{"compound": "CdBeSe₂", "space_group": "Pna2₁, no. 33", "system": "carriers: holes", "method": "HSE06 with spin-orbit coupling where it matters, at 300 K", "density-of-states mass of the holes in HSE06 [mₑ]": 0.68}
{"compound": "CsNi₂GeO₃(AsO₄)", "space_group": "R3̄, no. 148", "method": "r2SCAN+U+rVV10", "volume [Å³/atom]": 13.3}